AlIn2Sb3 in No. 1, Ge dopant on an Al site, 1 in every 6 substituted; HSE06; energy of substitution: 0.42 eV
CaPd2Sb in Pnma, La substituting for Ca, 1 in 8; OFR2 (remark: doubtful: it includes the strain energy of another functional's geometry); energy of substitution: -0.65 eV
AlGa3P4 in No. 121, Sn dopant on a P site, 1 in every 16 substituted; PBEsol; energy of substitution: 2.15 eV
SrRhCoSi2 in I-4m2, Ge substituting for Si, 1 in 10; PET-OMat-S (machine-learned potential); energy of substitution: 0.30 eV
AgAuIn in No. 156, Pb dopant on an In site (site 4 of 4), 1 in every 16 substituted; PBEsol (remark: doubtful); energy of substitution: 0.58 eV
HfN2Zn in No. 122, S dopant on a N site, 1 in every 16 substituted; HSE06 (remark: doubtful: it includes the strain energy of another functional's geometry); energy of substitution: 1.48 eV
wurtz-stannite CdCu2S4Si, Se dopant on a S site (site 1 of 3), 1 in every 16 substituted; PBEsol; energy of substitution: 0.44 eV
beta-B2Mo in No. 166, Re dopant on a Mo site, 1 in every 8 substituted; r2SCAN; energy of substitution: 0.67 eV